Calculations on C15H21NO2 in P-1, #2 with r2SCAN+rVV10 yield a mean Bader charge on carbon atoms of 0.14 e, a mean Bader charge on hydrogen atoms of 0.07 e, a mean Bader charge on oxygen atoms of -1.22 e and a mean Bader charge on nitrogen atoms of -1.28 e. With r2SCAN+rVV10, we obtain for Cs2Tm2US6 in C2/m, #12 a mean Bader charge on cesium atoms of 0.82 e, a mean Bader charge on thulium atoms of 1.98 e, a mean Bader charge on uranium atoms of 2.14 e and a mean Bader charge on sulfur atoms of -1.29 e. With r²SCAN, we obtain for Zr2Fe2Ge2C in C2/m, #12 a mean Bader charge on zirconium atoms of 1.66 e, a mean Bader charge on iron atoms of 0.24 e, a mean Bader charge on germanium atoms of -1.04 e and a mean Bader charge on carbon atoms of -1.74 e. With r²SCAN, we obtain for LaYCo6 in R3m a mean Bader charge on lanthanum atoms of 1.09 e, a mean Bader charge on yttrium atoms of 1.62 e and a mean Bader charge on cobalt atoms of -0.45 e.